Computed values

crystal  space group  case  experiment  theory  remark  theoretical direct gap Eg,dir [eV]
Ca4BiTe2Br  I4/mmm, No. 139  -  -  DFT-PBEsol  -  0.940
InAl3P4  Amm2, No. 38  at 1.5 GPa  -  DFT-r2SCAN  -  1.769
ZrF4  Fdd2  -  -  DFT-HSE06  -  8.405
InAlSb2  P-4m2, No. 115  +1.6% equibiaxial strain in (001), other strain components zero  -  DD-RSH-CAM  doubtful: the k-mesh, or the interpolation on it, may be too coarse  0.847
Cd2SnGeAs4  I-4, No. 82  -  -  DFT-HSE06  -  0.372
Ga2BiPO8  Cmmm, No. 65  -  -  DFT-HSE06  -  1.277
γ-InSe  -  at 1.5 GPa  InSe (rhombohedral, R3m) at ambient pressure: smallest direct gap = 1.35 eV  evGW0@r2SCAN  -  1.364
BSi2P  I-42d, No. 122  -  -  DFT-HSE06  -  0.936